Simulation summary

When TaWO$_{4}$ (Cmmm) is calculated with PBEsol, the DOS near E$_{F}$ (about ±0.2 eV) is 0.492 states/eV per atom. When YGaAl2N4 (P3m1) is calculated with HSE03, the calculated minimum direct energy gap is 3.222 eV.